First-principles data

crystal	case	functional	remark	result
SrTiO<sub>3</sub> (perovskite, 8 f.u. cell, 7 Hf in place of Ti)	single-domain crystal at 0 K modeled by one zero-stress SQS, strain held fixed, space group P-1, pseudocubic lattice constants a ≤ b ≤ c	DFT-LDA	not checked against measurements; omits the quantum motion that keeps real SrTiO3 non-polar	b-axis relative permittivity between −1 and +1 MV/cm 42.3; field-induced polarization along b at 1 MV/cm 3.65 μC cm⁻²; b-axis energy storage density (ESD) at 1 MV/cm 1.80 J/cm³
otherwise saturated H/Si(001)-(2×1) surface	reaction SnH2* → Sn* + H2(g) (elimination from an adsorbed fragment; the group's H leaves with one of its own H atoms) bridging neighbouring atoms of two dimers in one row (Si and Si), in-plane supercell area of 2.36 nm²	r2SCAN+rVV10	not checked against measurements; includes a rearrangement after desorption	volatile by-product desorption energy -0.32 eV
amorphous InGaZnO_x (In/Ga/Zn molar ratio 4/1/1)	O atom (bonded to 2 In and 1 Ga; 2.77 Å from the defect) at an O vacancy (charge +2; the missing O was bonded to 3 In and 1 Zn; nearest metals Zn at 2.1 Å, In at 2.4 Å, In at 2.7 Å, In at 2.8 Å and Ga at 3.2 Å)	LAK on r2SCAN geometries	such values missed their lab check; a learned potential made the glass; includes a lasting rearrangement of the glass; the sign means little, as η is near 1	¹⁷O quadrupolar coupling constant C_Q 3.37 MHz
sphalerite ZnSe	magnesium atom occupying a zinc lattice site (Mg<sub>Zn</sub>), charge q = 0, n<sub>def</sub> = 1×10²⁰ cm⁻³	r2SCAN + T-matrix and Boltzmann transport	this method missed its lab check	lattice thermal conductivity κ<sub>L</sub> at room temperature in the mass-only approximation for defect scattering 16.9 W/(m K); lattice thermal conductivity κ<sub>L</sub> at room temperature including only the force-constant perturbation of the defect 17.3 W/(m K)